Calculated properties

DFT (r2SCAN) predicts that AsBa4Br2Cl3 [Imm2] (remark: doubtful) has a directionally averaged hole effective mass (harmonic mean) of 0.957 mₑ.

r²SCAN+D3(BJ) predicts that FScSe [C2/m] has a directionally averaged hole effective mass (harmonic mean) of 0.724 mₑ.

rVV10 predicts that O8Pb5Sn [P-1] (remark: doubtful) has a directionally averaged hole effective mass (harmonic mean) of 2.565 mₑ.

rMGGAC predicts that Sr2CaSbCl3 [P4/mmm] (remark: doubtful: the run may have ended in a false, metastable or unconverged electronic or spin state) has a directionally averaged hole effective mass (harmonic mean) of 0.432 mₑ.

DFT (r2SCAN) gives Al5As3NP [Cm] a directionally averaged hole effective mass (harmonic mean) of 0.431 mₑ and a highest zone-center phonon frequency of the computed cell of 653.9 cm-1.

DFT-LDA gives potassium hexachlorostannate [P-3m1] (remark: doubtful: it relaxed to a cell whose proportions differ from the given one's by over 8%) a directionally averaged hole effective mass (harmonic mean) of 1.250 mₑ, an elastic stiffness coefficient c11 of 49.83 GPa, an elastic stiffness coefficient c12 of 18.34 GPa, an elastic stiffness coefficient c13 of 7.75 GPa, an elastic stiffness coefficient c33 of 27.79 GPa and an elastic stiffness coefficient c44 of -2.07 GPa.

MS-B86bl gives InGa5Se5S [Cm] a directionally averaged hole effective mass (harmonic mean) of 0.324 mₑ.

DFT-LDA predicts that Ga4P2AsSb [I-4] has a directionally averaged hole effective mass (harmonic mean) of 0.154 mₑ.

DFT (PBEsol) predicts that BaBiO6P [P312] (remark: doubtful) has a directionally averaged hole effective mass (harmonic mean) of 4.595 mₑ.

DFT (PBEsol) gives Hg4Mg2S3Se3 [P1] a directionally averaged hole effective mass (harmonic mean) of 0.177 mₑ, a Hill-averaged shear modulus GH of 14.95 GPa, an aggregate Young's modulus Y (VRH) of 41.03 GPa, a highest zone-center phonon frequency of the computed cell of 347.2 cm-1, an E_mix (ref. MgHg2S3 and MgHg2Se3, both Cmc21) of -6.233 meV/atom and a Poisson's ratio (Voigt–Reuss–Hill average) of 0.373.

EV93 gives Al2BN2P [Imm2] a directionally averaged hole effective mass (harmonic mean) of 0.470 mₑ.

MS0 predicts that PRhZr [F-43m] has a directionally averaged hole effective mass (harmonic mean) of 0.375 mₑ.